ZrTi2SiO8 (space group Cmmm), neutral Si_Zr, 48-atom cell by HSE06 → computed largest Eg near the Fermi energy 3.253 eV, computed gap between the highest occupied and lowest unoccupied levels 3.253 eV
MnNi3 (space group P63/mmc), Fe_Mn, 1 in 6 by OFR2 → electronic density of states near the Fermi level (within about 0.4 eV) 0.950 states/eV per atom, degree of spin polarisation around EF -19.33 %, M_tot per cell 30.9 Bohr magnetons, maximum spin magnetic moment on a single atom 3.411 Bohr magnetons
Hf2FePdCu2Al2 (space group Pmm2), Au substituting for Pd, 1 in 4 by r2SCAN → electronic density of states near the Fermi level (within about 0.4 eV) 0.403 states/eV per atom, M_tot per cell 0.000 Bohr magnetons, maximum spin magnetic moment on a single atom 1.970 Bohr magnetons
Ga3AlB4N8 (space group Cm), neutral Ga-on-B antisite (site 2 of 3), 32-atom cell, from the pure elements by HSE06 (remark: doubtful: it includes the strain energy of another functional's geometry) → energy of formation 1.72 eV
Ti6N2O (space group P-31m), (10-10) surface, 17.8 Å film by r2SCAN+D3(BJ)-ATM → E_surf 3.09 J m⁻²
lithium hexachloroiridate(IV) (space group R-3), free-standing 2D crystal, 2 layers by HSE06 → maximum spin magnetic moment on a single atom 0.673 Bohr magnetons
CdNiF4, (010)-oriented slab, about 10 Å thick ({110} on the underlying tetragonal axes) by HSEsol → EA 4.65 eV
PdZrSb2 (100) surface (space group P4/nmm), 8.5 Å film by PBEsol → E_surf 1.11 J m⁻²
ordered Ta0.8Nb0.2Mo (101) surface (space group P4/mmm), 9.4 Å film by r2SCAN → mean distance to the closest neighbouring atom 2.666 angstrom, geometric slab thickness excluding atomic radii 8.463 angstrom, minimum interatomic distance 2.496 angstrom
Pt3Au (space group Pm-3m) by r2SCAN → unit-cell parameter a 3.985 angstrom
LaY5Bi6 (space group C2/m), Ge substituting for Bi (site 2 of 2), 1 in 18 by optB88-vdW → electronic density of states near the Fermi level (within about 0.4 eV) 0.212 states/eV per atom
BaPbCu4O4 (space group I-4m2) by rSCAN (remark: doubtful: it includes the strain energy of another functional's geometry) → E_form -1.13 eV/atom
ordered Mg0.5Zn1.5Ga (space group Immm), Sn_Mg, 1 in 6 by r2SCAN → unit-cell parameter a 4.095 angstrom, unit-cell parameter b 7.977 angstrom, unit cell dimension c 12.60 angstrom, average nearest-neighbor distance at the 15-coordinate dopant site 3.109 angstrom, volumetric strain based on volume per atom 1.888 %
stannite Cu2HgGeS4 (space group I-42m), Si substituting for Cu, 1 in 8 by PBEsol (remark: doubtful) → substitution energy 2.44 eV
ordered ZnAl0.5In1.5SiN4 (space group C2) by SevenNet-0+D3(BJ) (machine-learned potential) → E_form -0.60 eV/atom
plumbous oxide (space group P4/nmm) by HSE06+D3 → unit-cell parameter a 3.971 angstrom, unit cell dimension c 5.223 angstrom, theoretical density 9.000 g/cm^3, mean distance to the closest neighbouring atom 2.310 angstrom, Pb–neighbour distance averaged over the 4 closest atoms 2.310 angstrom; vs experiment: a = 3.97 Å (tP4), density 9.334 g/cm³ (litharge, 300 K, X-ray cell volume)
CdSiPAs (space group I212121) by HSE06 → computed largest Eg near the Fermi energy 1.862 eV, computed gap between the highest occupied and lowest unoccupied levels 1.862 eV
Y2NiZn (space group P4/mmm) by r2SCAN → cell volume per atom 20.8 Å³/atom
B5As3Sb2 (space group C2), (100) surface, 15.7 Å film by r2SCAN+D3(BJ) → E_surf 1.92 J m⁻²
ordered Hf1.5Ti1.5MoN4 (space group P2/m) by PBEsol (remark: doubtful: the cell and its end members may not have kept one structure) → ΔE_mix vs. R-3m Ti3MoN4 and R-3m Hf3MoN4 19.65 meV per atom
CdSn2O2Br2, N_O in a sheet, 16.7% N by LDA → valence band maximum below the vacuum level 6.03 eV
Zr2Pt3Se10 (space group P-3m1), neutral V_Pt (site 2 of 2), 45-atom cell by r2SCAN+D3(BJ) → mean radial shift ⟨Δr⟩ of the defect's first neighbours (negative if inward) -0.154 angstrom, maximum change in position of a host atom 0.506 angstrom
BaMnAs2O8 (space group C2/m) by PET-OMat-S (machine-learned potential) (remark: not the ground state) → B0 56 GPa
Ga5AlN3Sb3 (010) surface (space group Cm), 5.6 Å film by TASK → EA 3.66 eV
Y2ScN3 (11-20) surface (space group P-3m1), 8.4 Å film by r2SCAN+SOC → valence band maximum below the vacuum level 2.83 eV
MgLa2Cu3Zn4 (space group P-4m2), neutral Cu-on-Zn antisite (site 1 of 3), 40-atom cell, from the pure elements by PBEsol → energy of formation 0.37 eV
PtSbAs (space group P21/c) by r2SCAN+SOC (remark: doubtful: it includes the strain energy of another functional's geometry) → E_form -0.51 eV/atom
Ta3Mo5 (space group I4/mmm) by SevenNet-0 (machine-learned potential) (remark: without LO-TO splitting) → ω_max(Γ) 164 1/cm
MgIrRhAl (space group F-43m), neutral Al_Ir, 32-atom cell, from the pure elements by AM05 (remark: doubtful: it includes the strain energy of another functional's geometry) → energy of formation 0.69 eV
IrSF, Pb_Ir in a sheet, 1 in 12 by HSE06 (remark: doubtful: differences from other cells or methods may come from unequal k-meshes, smearings or other settings) → computed gap between the highest occupied and lowest unoccupied levels 0.306 eV
Na2CdBr3Cl (space group Amm2) by PET-OMAD-S (machine-learned potential) → vt (polycrystal) 1.535 km s⁻¹, Debye temperature derived from elastic moduli 166.7 K
Cs2SCl4Br2 (space group I4/mmm) by PBEsol → me* 0.52 m0